Simulation summary

| Formula | Space group | System | Functional | Result |
|---|---|---|---|---|
| orthorhombic Cr<sub>2</sub>B<sub>3</sub> | Cmcm, #63 | strained +3.6% in shear between [100] and [001] | GGA-PBEsol | density of states within about 0.2 eV of the Fermi level 0.630 states/eV per atom; energy relative to the unstrained cell 7.420 meV/atom; shear stress 8.651 GPa |
| tetragonal ZrAu<sub>4</sub> | I4/m, #87 | +2% biaxial strain parallel to (001) | MS-B86bl | density of states within about 0.2 eV of the Fermi level 0.311 states/eV per atom |